Calculated properties

Formula, Space group, Case, expt., Theory, Remark, Result
Li2TeO3, Cc, +0.5% biaxial strain in the (100) plane, -, mBJ, -, electron band mass 1.32 m_e
B-tantalum(V) oxide, "C2/c, No. 15", -, -, r²SCAN, -, relative energy vs. the Cm polymorph -57.46 meV per atom
O8Si3Zr, "Fmm2, No. 42", -, -, GGA-PBE, -, average volume per atom 21.1 Å3/atom
HgNSe3, "C2/m, No. 12", -, -, DFT-LDA, -, E_form 0.36 eV/atom
Te (tellurium), "Pm-3m, No. 221", -, -, rSCAN, -, DOS near E_F (about ±0.2 eV) 0.561 states/eV per atom; average Fermi velocity 15.67 10⁵ m/s
ClCo2N, "P3m1, No. 156", -, -, GGA-PBE, doubtful, E_form 0.06 eV/atom
vacancy-ordered double perovskite cesium hexachlorostannate(IV), "Fm-3m, No. 225", -, -, r²SCAN, -, electron band mass 0.61 m_e
W6Mo intermetallic, "Fmmm, No. 69", "+1.5% strain along the [010] axis, no transverse cell relaxation", -, GGA-PBEsol, -, DOS near E_F (about ±0.2 eV) 0.475 states/eV per atom; E_strain 5.067 meV per atom; uniaxial tensile stress (negative in compression) 7.846 GPa
ordered Al0.5Ga0.5As, "Cm, No. 8", -, -, GGA-PBEsol, -, mean bond length between the Al site and its 4 nearest neighbours 2.457 angstrom
GeSSe, -, "2D slab, biaxial strain ε_∥ = +2%", -, PBE+D3(BJ), doubtful, EA 5.93 eV
Sn4Ge3C, P-43m, at 3 GPa, -, GGA-PBE, -, average volume per atom 24.9 Å3/atom
zinc-blende Sn0.5Ge0.5, -, "+3% biaxial strain parallel to (001), zero out-of-plane strain", -, PET-OMAD-S (machine-learned potential), -, lowest zone-center optical phonon frequency (negative if imaginary) 209.8 cm⁻¹
ordered Sc0.75Al0.25N, "R-3m, No. 166", uniaxial strain ε = -2.4% along [0001], -, GGA-PBEsol, -, lattice parameter a 3.114 angstrom; lattice parameter c 58.97 angstrom; theoretical density 4.383 g/cc; average nearest-neighbor distance ⟨d_NN⟩ 2.166 angstrom; minimum distance from Al to its nearest neighbors 2.105 angstrom; maximum distance from Al to its first-shell neighbors 2.107 angstrom
O6Si2Ti, "C2, No. 5", +1.5% (001) biaxial strain, -, GGA-PBE, -, maximum distance from O to its first-shell neighbors 1.820 angstrom; lattice strain perpendicular to the (001) planes -0.560 %
indium gallium aluminum arsenide (InGa2Al2As5), "I-4m2, No. 119", +1% (001) biaxial strain, -, GGA-PBEsol, -, average volume per atom 24.1 Å3/atom
bütschliite C2CaK2O6, -, -, -, MACE-MPA-0 (machine-learned potential), -, E_form -2.19 eV/atom
hafnium tin sulfide (HfSnS4), "R-3m, No. 166", -, -, SevenNet-0 (machine-learned potential), without LO-TO splitting, maximum zone-center phonon frequency (no LO-TO splitting) 283 cm⁻¹
zinc-blende aluminium phosphide, -, +2.4% (110) biaxial strain, "unstrained AlP (zincblende, F-43m): smallest direct gap = 3.62 eV (300 K, excitonic gap, photoluminescence)", GW (G0W0 from PBE), -, calculated lowest direct band-gap energy E_dir 3.445 eV
corundum-type titanium sesquioxide, "R-3c, No. 167", fixed Fe2O3 cell, -, revPBE, doubtful, DOS near E_F (about ±0.2 eV) 0.352 states/eV per atom
calcium tin niobium oxide (Ca3SnNb2O9), "P-3m1, No. 164", -, -, GGA-PBEsol, -, theoretical density 4.406 g/cc; average nearest-neighbor distance ⟨d_NN⟩ 2.071 angstrom; lattice parameter a 5.591 angstrom; lattice parameter c 7.920 angstrom; mean first-shell distance at the Ca site 2.714 angstrom
ordered HgSe0.5Te0.5, "P-4m2, No. 115", uniaxial strain ε = -1.5% along [001], -, Stillinger-Weber (force field), -, lowest zone-center optical phonon frequency (negative if imaginary) 58.23 cm⁻¹
rock-salt SiC, Fm-3m, -, "SiC (phase not stated): formation enthalpy = -65.3 kJ/mol (298 K, marked uncertain)", GGA-PBE, -, E_form 0.47 eV/atom
lithium strontium gallium phosphide (LiSrGaP2), "I-4m2, No. 119", "+2% strain along the [110] axis, no transverse cell relaxation", -, GGA-PBEsol, -, average nearest-neighbor distance ⟨d_NN⟩ 2.612 angstrom; minimum distance from Sr to its nearest neighbors 3.235 angstrom; maximum distance from Sr to its first-shell neighbors 3.281 angstrom
Pd (palladium), "Fm-3m, No. 225", -, -, r²SCAN, -, DOS near E_F (about ±0.2 eV) 2.130 states/eV per atom; average Fermi velocity 2.821 10⁵ m/s
barium titanium tin oxide (Ba2TiSnO6), "P4/mmm, No. 123", uniaxial strain ε = +1.5% along [110], -, GGA-PBE, doubtful, m_h* (harmonic average over directions) 1.159 m_e
Ge5HfN8, I-4, -, -, DFT-LDA, -, theoretical density 6.619 g/cc; average nearest-neighbor distance ⟨d_NN⟩ 1.845 angstrom; lattice parameter a 6.915 angstrom; lattice parameter c 6.861 angstrom; mean bond length between the Hf site and its 4 nearest neighbours 1.987 angstrom
SrTiO3 (strontium titanium oxide), "Amm2, No. 38", uniaxial strain ε = -0.8% along [100], -, PET-MAD-S 1.6 (machine-learned potential), -, E_strain 0.654 meV per atom; uniaxial tensile stress (negative in compression) -2.197 GPa
GeO6SiZr, "P2, No. 3", -, -, GGA-PBE, -, "theoretical density 2.840 g/cc; average nearest-neighbor distance ⟨d_NN⟩ 1.717 angstrom; lattice parameter a 5.378 angstrom; lattice parameter b 6.178 angstrom; lattice parameter c 5.696 angstrom; ∠(a, c) of the conventional cell 117.2 deg"
CSi4, "Cm, No. 8", -0.5% (0001) biaxial strain, -, r²SCAN, -, maximum distance from C to its first-shell neighbors 2.106 angstrom
MgAl intermetallic, "P4/mmm, No. 123", -, -, MS2, -, average volume per atom 18.8 Å3/atom
rhombohedral barium titanium oxide, -, uniaxial strain ε = +3% along [0001], unstrained BaTiO3 (tetragonal perovskite): band gap = 3.2 eV (approximate value), GW (G0W0 from PBE), -, calculated band-gap energy 4.11 eV
Ge4SSe2Te, Pm, -2% uniaxial strain along [100], -, PBE0@PBE, -, calculated lowest direct band-gap energy E_dir 1.669 eV